Computed values

crystal; symmetry; case; method; remark; specific surface energy [J/m2]
Ca₂PtAu (010) surface; Amm2, no. 38; 7.8 Å thick film; PET-OMat-S (machine-learned potential); -; 0.75
L21 TiCo₂Si (110) surface; -; 4.0 Å thick film; r²SCAN; -; 2.32
Sr₄PbSe₅ (100) surface; I4/m, no. 87; 9.8 Å thick film; BEEF-vdW; doubtful: it includes the strain energy of another functional's geometry; 0.51
MgHg₂SSe₂ (110) surface; Cmc2₁, no. 36; 12.6 Å thick film; LDA; doubtful: it includes the strain energy of another functional's geometry; 0.42
Ti4Al; Imma; (100) surface, 4.4 Å film; HSE06; doubtful: it includes the strain energy of another functional's geometry; 2.05
Cd₃Hg₂S₃Se₂ (100) surface; C2, no. 5; 4.7 Å thick film; PET-MAD-S 1.6 (machine-learned potential); -; 0.41
GdNiAl; P-62m; (10-10) surface, 17.7 Å film; HSE06; doubtful: it includes the strain energy of another functional's geometry; 1.45
TaCo₈ (101) surface; I4/mmm, no. 139; 9.6 Å thick film; r2SCAN+rVV10; -; 2.95
Hf₆Zn₇ (101̄1) surface; R3̄m, no. 166; 13.3 Å thick film; vdW-DF2; doubtful: it includes the strain energy of another functional's geometry; 1.65
Cs₆AlSb₃ (010) surface; P2₁/m, no. 11; 12.9 Å thick film; PBEsol; -; 0.24
SrAgCrTe₃ (010) surface; P2₁/m, no. 11; 8.4 Å thick film; PET-OMat-S (machine-learned potential); -; 0.41
SnS (tin(II) sulfide); P4/nmm, no. 129; (001) surface plane, 5.7 Å thick film; MACE-MPA-0 (machine-learned potential); -; 0.00
BeCN₂ (110) surface; I4̄2d, no. 122; 10.9 Å thick film; r²SCAN; -; 0.32
Y₆ZnSe₅ (010) surface; C2/m, no. 12; 12.1 Å thick film; vdW-DF2; doubtful: it includes the strain energy of another functional's geometry; 0.77
IrCo (001) surface; I4₁/amd, no. 141; 5.6 Å thick film; PBEsol; -; 3.43
Ti₆MoCo₅ (010) surface; Cmmm, no. 65; 12.5 Å thick film; EAM (force field); -; 1.62
Co₅GeSi₄ (110) surface; P4/m, no. 83; 18.1 Å thick film; PBEsol; -; 1.08
RbKBrI (110) surface; P4/mmm, no. 123; 3.5 Å thick film; r²SCAN; -; 0.13
AgCu6; Immm; (100) surface, 5.3 Å film; PBEsol; -; 1.76
CrMoCN; P3m1; (11-20) surface, 7.0 Å film; HSE06; doubtful: it includes the strain energy of another functional's geometry; 3.09
RbMnVCl₆ (112̄0) surface; P312, no. 149; 6.3 Å thick film; LDA; doubtful: it includes the strain energy of another functional's geometry; 0.32
Sr₂CaIr (010) surface; Pnma, no. 62; 9.7 Å thick film; vdW-DF3-opt1; doubtful: it includes the strain energy of another functional's geometry; 0.50
Mg₂Zn₃Se₄Te (112̄0) surface; R3m, no. 160; 6.2 Å thick film; r2SCAN+SOC; doubtful: it includes the strain energy of another functional's geometry; 0.40
MgScZr₂ (110) surface; P4mm, no. 99; 11.1 Å thick film; HSE03; doubtful: it includes the strain energy of another functional's geometry; 1.37